According to DFT-PBEsol, tetragonal intermetallic Mg4NiZn3 (space group P4/mmm) (remark: without LO-TO splitting) has a top optical phonon of 311 cm⁻¹. According to MACE-MPA-0 (machine-learned potential), CoNi5 (space group P4/mmm) (+1.6% uniaxial strain along [110]) (remark: without LO-TO splitting) has a top optical phonon of 264 cm⁻¹. At the HISS level, Cs2PtCl2Br2 (space group Pmm2) (-2% biaxial strain in the (001) plane) (remark: without LO-TO splitting) shows a top optical phonon of 317 cm⁻¹. At the DFT-r2SCAN level, monoclinic K3NaN4Br2 (space group Cm) (remark: without LO-TO splitting) shows a top optical phonon of 1927 cm⁻¹. According to SevenNet-0 (machine-learned potential), orthorhombic Hf2TiRu3Fe3Sn3 (space group Imm2) (remark: without LO-TO splitting) has a top optical phonon of 218 cm⁻¹. According to WC, Zn2TiPbO6 (space group R3) (remark: without LO-TO splitting) has a top optical phonon of 660 cm⁻¹. According to PET-OMAD-S+D3(BJ) (machine-learned potential), rhombohedral HgZn3S2Te2 (space group R3m) (remark: without LO-TO splitting) has a top optical phonon of 337 cm⁻¹. At the MACE-MPA-0 (machine-learned potential) level, tetragonal indium rhodium nickel carbide (InRh2NiC) (space group P4/mmm) (remark: without LO-TO splitting) shows a top optical phonon of 390 cm⁻¹.